{"formula": "CuBiSe2", "sg": "Pmmn", "xc": "PBE+D3(BJ)", "atomic volume [Å³/atom]": 23.0}
{"formula": "GeScInTe4", "sg": "Cccm", "xc": "PET-MAD-S 1.6 (machine-learned potential)", "maximum zone-centre phonon frequency ω_max of the modelled cell [cm^-1]": 230.7, "E − E(I-4m2 ordering) [meV per atom]": -3.396}
{"formula": "BiVSe4", "sg": "P-6m2", "xc": "PBE+D3(BJ)", "calculated density [g/cm³]": 6.929, "mean nearest-neighbour distance [Å]": 2.713, "lattice parameter a [Å]": 3.504, "lattice parameter c [Å]": 12.98, "average nearest-neighbor distance at the 6-coordinate Bi site [Å]": 2.883}
{"formula": "MnRh2NiAl4", "sg": "Cmmm", "xc": "DFT (PBEsol)", "N(E) within ~0.4 eV of E_F [states/eV per atom]": 0.453, "spin polarization near E_F [%]": -26.23, "largest single-site spin moment (m_max) [Bohr magnetons]": 1.146}
{"formula": "In2PN", "sg": "P-4m2", "xc": "DFT (r2SCAN)", "lowest ω_opt(Γ) (< 0 if imaginary) [cm^-1]": 89.80}
{"formula": "InGaSeTe", "sg": "R3m", "case": "(0001)-plane biaxial strain: -1%", "xc": "SevenNet-0+D3(BJ) (machine-learned potential)", "lowest ω_opt(Γ) (< 0 if imaginary) [cm^-1]": 26.74}
{"formula": "MgIn3", "sg": "Cmmm", "xc": "DFT (PBEsol)", "formation energy from the elements [eV per atom]": -0.06}
{"formula": "ordered Hf0.75Ti0.25O2", "sg": "Amm2", "xc": "DFT (PBE)", "remark": "doubtful", "mean nearest-neighbour distance [Å]": 2.014, "average nearest-neighbor distance at the 4-coordinate Ti site [Å]": 1.970}
{"formula": "Al2PAs", "sg": "P3m1", "case": "-1.5% biaxial strain in the (11-20) plane", "xc": "DFT (PBEsol)", "ε_s": 11.0}
{"formula": "PbTiO2Te", "sg": "P4/mmm", "xc": "DFT (r2SCAN)", "atomic volume [Å³/atom]": 18.5}
{"formula": "BaMn2Sb2", "sg": "I4/mmm", "case": "ε_[110] = +2.4%, uniaxial", "xc": "MACE-MPA-0 (machine-learned potential)", "remark": "not the ground state", "atomic volume [Å³/atom]": 26.4}
{"formula": "ordered Sc0.5Al0.5N", "sg": "P3m1", "xc": "DFT (PBE)", "remark": "doubtful", "electron band mass [m0]": 1.25}